Computed values

Ag₂MgSiS₄(100) (space group I4̄2m), 5.5 Å film by HSE06 hybrid DFT -> mean nearest-neighbour distance 2.233 Å, geometric slab thickness excluding atomic radii 5.192 Å, min. internuclear distance 2.123 Å
Cu5ZnO8 (space group I-4m2) by DFT-LDA (remark: doubtful: the run may have ended in a false, metastable or unconverged electronic or spin state) -> density of states N(E) averaged over approximately E_F ± 0.4 eV 1.014 states/eV per atom, maximum local spin moment 0.001 μ_B
Pd₃Te₂(100) (space group Cmcm), 3.9 Å film by HSE06 hybrid DFT -> calculated energy gap 0.00 eV
gamma-Nb4N3 (space group I4/mmm), Ce substituting for Nb (4-fold site), 5% Ce by r2SCAN meta-GGA -> lattice parameter a 4.415 Å, c-axis length 8.746 Å, average bond length at the dopant site (4 nearest neighbors) 2.321 Å, relative change in volume per atom 2.390 %
Ca5Au2 (space group P-1), Hf substituting for Ca (3-fold site), 1 in 20 by WC (remark: doubtful: it includes the strain energy of another functional's geometry) -> substitution energy 1.58 eV
PtSnS₃Se (space group C2/m), neutral platinum-on-tin antisite (PtSn) (next to 4 S and 2 Se), 48-atom cell, from the pure elements by HSE06 hybrid DFT -> energy of formation -0.24 eV
K₃OBr(100) (space group P4/mbm), 10.9 Å film by DFT-LDA -> VBM depth below vacuum 2.11 eV
SnIn₃Sr₃Ge₂H₃ (space group R3) by rSCAN -> harmonic mean of the directional hole effective masses 0.131 m_e
orthorhombic ruthenium diboride by HSE06 hybrid DFT (remark: doubtful: it includes the strain energy of another functional's geometry) -> formation energy per atom -0.38 eV atom⁻¹
CoGdSi₃(100) (space group I4mm), 4.0 Å film by DFT (PBEsol) -> net magnetic moment μ 1.42 μB per atom
AuInSn (space group P63mc), Zn substituting for Au, 1 in 8 by r2SCAN+SOC -> density of states N(E) averaged over approximately E_F ± 0.4 eV 0.387 states/eV per atom
half-Heusler PdZrGe(110), 4.3 Å film by HISS -> VBM depth below vacuum 4.35 eV
AlCoIrTi(110) (space group P4mm), 4.3 Å film by SG4 (remark: doubtful: it includes the strain energy of another functional's geometry) -> surface energy 2.14 J/m2
Ni₂W (space group P6/mmm) by BEEF-vdW -> compression modulus 244 GPa
ordered Mg₀.₅Cd₀.₅S₀.₇₅Se₀.₂₅ (space group Cmmm), neutral vacant sulfur site (VS) (next to 4 Cd and 2 Mg), 32-atom cell by DFT-LDA -> calculated HOMO-LUMO energy gap ΔE_HL 0.170 eV
BaGa2Te4 (space group Cccm) by HSE06 hybrid DFT -> calculated energy gap 1.35 eV